Simulation summary

## clean InAs(110), neutral N atom on As's site, 1.57 nm² cell
RPBE//r2SCAN+rVV10 results
remark: r2SCAN+rVV10 missed its lab check
segregation energy, 6th atomic layer → first (top) atomic layer (negative = favourable): 0.13 eV
segregation energy from the 6th to the 2nd atomic layer, negative if favorable: -0.19 eV
E_seg (layer 6 → layer 3), negative if favorable: 0.11 eV
energy change on moving the atom from the sixth to the fourth layer: -0.04 eV

## clean GaSb(110), neutral B atom on Ga's site, 1.58 nm² cell
RPBE//r2SCAN+rVV10 results
remark: r2SCAN+rVV10 missed its lab check
segregation energy, 6th atomic layer → first (top) atomic layer (negative = favourable): 0.13 eV
segregation energy from the 6th to the 2nd atomic layer, negative if favorable: -0.01 eV
E_seg (layer 6 → layer 3), negative if favorable: -0.09 eV
energy change on moving the atom from the sixth to the fourth layer: -0.01 eV

## clean (110) surface of AlAs, neutral Si atom on As's site, surface supercell of 1.36 nm²
rev-vdW-DF2//r2SCAN+rVV10 results
remark: r2SCAN+rVV10 missed its lab check
segregation energy, 6th atomic layer → first (top) atomic layer (negative = favourable): -0.22 eV
E_seg (layer 6 → layer 3), negative if favorable: 0.02 eV
energy change on moving the atom from the sixth to the fourth layer: -0.03 eV